First-principles data

According to HSE06 on r2SCAN+rVV10 geometries, polar orthorhombic (Pca21) Hf0.5Zr0.5O2 with Ce on 6.25% of the cation sites ((111) film at +1% biaxial strain, one quasi-random Hf15Zr15Ce2O64 cell, uniform polarization reversal with the polar and spacer layers swapping roles) (remark: another path to the same state is lower) has a theoretical energy band gap (at the transition state) of 4.09 eV.

According to PBEsol, tetragonal (P42/nmc) HfO2 with Ce on 12.5% of the cation sites (clamped to the polar phase's (001) plane at 0% biaxial strain, in its own lowest orientation, one quasi-random Hf28Ce4O64 cell) (remark: not checked against measurements; the tetragonal cell is distorted, and is tetragonal only on average) has a theoretical energy band gap (counting any defect levels) of 2.10 eV.

According to DD-PBE0 on r2SCAN+rVV10 geometries, perovskite SrTiO3:Ca (1 Ca_Sr per 8 f.u.) (stress-free, space group P1) (remark: not checked against measurements) has a theoretical energy band gap of 3.48 eV.

According to HSE06 on r2SCAN+rVV10 geometries, Sc:Hf0.5Zr0.5O2 in the antipolar Pbca phase, 6.25 cation% Sc, with compensating V_O on 1.56% of O sites (clamped to the polar phase's (001) plane at +2% biaxial strain, in its own lowest orientation, one quasi-random Hf15Zr15Sc2O63 cell) (remark: not checked against measurements) has a theoretical energy band gap (counting any defect levels) of 5.16 eV.

At the HSE06 on r2SCAN+rVV10 geometries level, polar orthorhombic (Pca21) HfO2 with N on 6.25% of the anion sites and compensating vacancies on 3.12% of the O sites (stress-free, Hf32O58N4 cell, lowest unconstrained path found for polarization reversal in 32 formula units) shows a theoretical energy band gap (at the transition state) of 4.96 eV.

According to HSE06 on r2SCAN+rVV10 geometries, antipolar orthorhombic (Pbca) HfO2 with Mg on 9.38% of the cation sites and compensating vacancies on 4.69% of the O sites (stress-free, one quasi-random Hf29Mg3O61 cell) (remark: not checked against measurements) has a theoretical energy band gap (counting any defect levels) of 5.79 eV.

At the HSE06 level, P42/nmc Hf0.5Zr0.5O2 containing 12.5 cation% Gd, 6.25 cation% Ti and compensating vacancies on 3.12% of O sites (stress-free, one quasi-random Hf13Zr13Gd4Ti2O62 cell) (remark: not checked against measurements; the tetragonal cell is distorted, and is tetragonal only on average; 4f levels left out) shows a theoretical energy band gap (counting any defect levels) of 5.19 eV.

At the HSE06 on r2SCAN+rVV10 geometries level, a 4-layer stack of BN in Ab Ca Ab Bc stacking (sites lettered from the bottom, anions in capitals) (remark: not checked against measurements) shows a theoretical energy band gap of 5.60 eV.

According to HSE06, polar orthorhombic (Pca2_1) ZrO2, Ge on 6.25% of cation sites, dopants filling adjacent cation planes in turn, planes normal to the polar phase's c axis (stress-free, Zr30Ge2O64 cell) (remark: not checked against measurements) has a theoretical energy band gap (counting any defect levels) of 5.52 eV.

According to HSE06 on r2SCAN+rVV10 geometries, Al:ZrO2 in the antipolar Pbca phase, 12.5 cation% Al, with compensating V_O on 3.12% of O sites (stress-free, one quasi-random Zr28Al4O62 cell) (remark: not checked against measurements) has a theoretical energy band gap (counting any defect levels) of 5.11 eV.

According to HSE06 on r2SCAN+rVV10 geometries, the tetragonal polymorph of Hf0.5Zr0.5O2 (P42/nmc) with titanium replacing 6.25% of the host cations (clamped to the polar phase's (001) plane at -3% biaxial strain, in its own lowest orientation, one quasi-random Hf15Zr15Ti2O64 cell) (remark: not checked against measurements) has a theoretical energy band gap (counting any defect levels) of 5.20 eV.

At the HSE06 on r2SCAN+rVV10 geometries level, ZrO2 in the polar orthorhombic Pca2_1 structure with Al replacing 3.12% and Y replacing 3.12% of the cations, charge-balanced by vacancies on 1.56% of the O sites (stress-free, one quasi-random Zr30AlYO63 cell, uniform polarization reversal with oxygen crossing the cation planes, through Pbcm) shows a theoretical energy band gap (at the transition state) of 5.00 eV.

According to HSE06 on r2SCAN+rVV10 geometries, Al,F-codoped polar orthorhombic Hf0.5Zr0.5O2 (Pca2₁) with Al on 12.5% of cation sites and F on 6.25% of anion sites (stress-free, one quasi-random Hf14Zr14Al4O60F4 cell, uniform polarization reversal with oxygen crossing the cation planes, through Pbcm) (remark: a more distorted form of the stress-free polar phase is lower) has a theoretical energy band gap (at the transition state) of 5.46 eV.

According to HSE06 on r2SCAN+rVV10 geometries, Ca:ZrO2 in the antipolar Pbca phase, 3.12 cation% Ca, with compensating V_O on 1.56% of O sites (clamped to the polar phase's (001) plane at 0% biaxial strain, in its own lowest orientation, one quasi-random Zr31CaO63 cell) (remark: not checked against measurements) has a theoretical energy band gap (counting any defect levels) of 5.19 eV.

At the HSE06 level, polar orthorhombic (Pca21) ZrO2 with La on 6.25% of the cation sites and H on 3.12% of the anion sites (stress-free, one quasi-random Zr30La2O62H2 cell) (remark: not checked against measurements) shows a theoretical energy band gap (counting any defect levels) of 5.40 eV.

At the LDA level, P21/c ZrO2 with 6.25% of the cations replaced by Nd, charge-balanced by O vacancies at 1.56% site concentration (clamped to the polar phase's (111) plane at 0% biaxial strain, in its own lowest orientation, one quasi-random Zr30Nd2O63 cell) (remark: not checked against measurements; 4f levels left out) shows a theoretical energy band gap (counting any defect levels) of 3.28 eV.

According to HSE06 on r2SCAN+rVV10 geometries, Gd,Nb-codoped polar orthorhombic HfO2 (Pca2₁) with 12.5% Gd and 12.5% Nb on the cation sites (stress-free, one quasi-random Hf24Gd4Nb4O64 cell, uniform polarization reversal with the polar and spacer layers swapping roles) (remark: 4f levels left out) has a theoretical energy band gap (at the transition state) of 4.75 eV.

According to LDA, P42/nmc HfO2 containing 6.25 cation% Y, 3.12 cation% Si and compensating vacancies on 1.56% of O sites (stress-free, one quasi-random Hf29Y2SiO63 cell) (remark: not checked against measurements) has a theoretical energy band gap (counting any defect levels) of 4.36 eV.

According to HSE06 on r2SCAN+rVV10 geometries, t-ZrO2:Ce (P42/nmc, Ce/total cations = 12.5%, dopants grouped on neighboring cation sites) (stress-free, Zr28Ce4O64 cell) (remark: not checked against measurements) has a theoretical energy band gap (counting any defect levels) of 4.14 eV.

According to HSE06 on r2SCAN+rVV10 geometries, polar orthorhombic (Pca2_1) HfO2, Zr on 75% of cation sites, dopants filling adjacent cation planes in turn, planes normal to the polar phase's c axis (stress-free, Zr24Hf8O64 cell, uniform polarization reversal through the tetragonal structure) has a theoretical energy band gap (at the transition state) of 5.88 eV.

At the r2SCAN+rVV10 level, Ga-doped layered hexagonal AlN (66.7% of cation sites, layers held flat) (stress-free, one quasi-random Ga32Al16N48 cell) (remark: the same calculation in HSE06 missed its lab check) shows a theoretical energy band gap (counting any defect levels) of 2.47 eV.

According to r2SCAN+rVV10, perovskite SrHfO3 with 1 Mg for Hf and 1 O vacancy in 8 formula units (lowest arrangement found, stress-free, space group P1) (remark: not checked against measurements) has a theoretical energy band gap of 3.38 eV.

At the r2SCAN+rVV10 level, Pbcn-phase HfO2 (clamped to the polar phase's (011) plane at +1% biaxial strain, in its own lowest orientation) (remark: not checked against measurements) shows a theoretical energy band gap of 5.38 eV.

According to PBEsol, vacancy-compensated Cr-doped Pca2₁ ZrO2, Cr on 6.25% of cation sites and vacancies on 1.56% of O sites (stress-free, one quasi-random Zr30Cr2O63 cell) (remark: not checked against measurements) has a theoretical energy band gap (counting any defect levels) of 1.53 eV.

According to r2SCAN, orthorhombic antipolar ZrO2 (space group No. 61, Pbca) containing titanium on 6.25% of its cation sites (clamped to the polar phase's (111) plane at -2% biaxial strain, in its own lowest orientation, one quasi-random Zr30Ti2O64 cell) (remark: not checked against measurements) has a theoretical energy band gap (counting any defect levels) of 3.46 eV.

At the HSE06 on r2SCAN+rVV10 geometries level, vacancy-compensated Mg-doped Pca2₁ ZrO2, Mg on 3.12% of cation sites and vacancies on 1.56% of O sites ((111) film at -3% biaxial strain, one quasi-random Zr31MgO63 cell, uniform polarization reversal with oxygen crossing the cation planes, through Pbcm) shows a theoretical energy band gap (at the transition state) of 4.98 eV.

At the HSE06 on r2SCAN+rVV10 geometries level, wurtzite AlN with 4.17% Zn and 2.08% Ta on the cation sublattice (stress-free, one quasi-random Al45Zn2TaN48 cell, uniform polarization reversal through the layered hexagonal structure) shows a theoretical energy band gap (at the transition state) of 3.30 eV.

At the r2SCAN level, zinc blende AlN with Mg on 25% of the cation sites and Ta on 12.5% of the cation sites (stress-free, one quasi-random Al30Mg12Ta6N48 cell) (remark: the same calculation in HSE06 missed its lab check) shows a theoretical energy band gap (counting any defect levels) of 1.53 eV.

At the HSE06 on r2SCAN+rVV10 geometries level, AbA/CaC/AcA-stacked 3-layer WS2 (sites lettered from the bottom, anions in capitals) (remark: not checked against measurements) shows a theoretical energy band gap of 1.79 eV.

At the r2SCAN+rVV10 level, m-phase ZrO2 (P21/c) containing strontium at 6.25% and molybdenum at 6.25% of all cations (stress-free, one quasi-random Zr28Sr2Mo2O64 cell) (remark: not checked against measurements) shows a theoretical energy band gap (counting any defect levels) of 2.18 eV.

At the LDA level, wurtzite AlN with 12.5% Mg and 12.5% Si on the cation sublattice (stress-free, one quasi-random Al36Mg6Si6N48 cell) (remark: the same calculation in HSE06 missed its lab check) shows a theoretical energy band gap (counting any defect levels) of 3.16 eV.

According to r2SCAN+rVV10, P42/nmc tetragonal HfO2 containing 6.25% aluminum and 6.25% niobium on the metal sites (clamped to the polar phase's (001) plane at -2% biaxial strain, in its own lowest orientation, one quasi-random Hf28Al2Nb2O64 cell) (remark: not checked against measurements; the tetragonal cell is distorted, and is tetragonal only on average) has a theoretical energy band gap (counting any defect levels) of 3.80 eV.